Computed values

Task: estimate the r²SCAN+rVV10 result for HgThAs₂O₈ (I4̄m2).
Answer: highest hole effective mass in any crystal direction 11.75 mₑ, vertical energy spacing from the valence band edge to the next band below 0.68 eV, minimum CB to CB+1 separation ΔE_min around the CBM 2.76 eV and minimum splitting between the top two valence bands near the VBM 0.30 eV

Q: What does RPBE harmonic vibrations give for Pd₃Ag/Pt(111) (ε = −1.5%, T = 120 °C)?
A: The stretching frequency ν(M–CO) at the on-top site is 444 cm⁻¹ and the C–O stretching wavenumber of CO adsorbed at a top site is 2052 cm⁻¹.

Q: What does DFT (r2SCAN) give for Ag2Re3Se6 (C2/c)?
A: The cell volume per atom is 25 Å^3/atom.

Task: estimate the PBE result for the HfN contact on −2%-strained GaN with a 10 ML AlN interlayer and In in channel plane 4 (remark: planes in order from the GaN).
Answer: smallest buckling of any nitride plane 0.60 angstrom, depth of the two-dimensional electron gas 7.97 angstrom and subband spacing 1.12 eV

Task: estimate the RPBE result for the (001) surface of Pt2InSb (Pmmn).
Answer: RPBE adsorption energy of C 3.82 eV, RPBE-calculated adsorption energy E_ads for CH₃ 0.81 eV and RPBE adsorption energy of C relative to that of CH₃ 3.00 eV

Q: What does DFT (r2SCAN) give for an Al₆ZnBeAs₈(101̄1) slab (P3m1) (remark: perhaps lowered by a distortion)?
A: The γ_surf is 0.7 J m-2.

Q: What does r²SCAN+rVV10 give for InBaSiH (P3m1)?
A: The cell volume per atom is 23 Å^3/atom.

Q: What does PBEsol give for In2O3: In2O3 with 1 Ga, 1 Sn and 1 H added, and 2 In and 1 O removed, in charge state +2, structure fcc775?
A: The energy difference ΔE with respect to the starting configuration is -0.33 eV.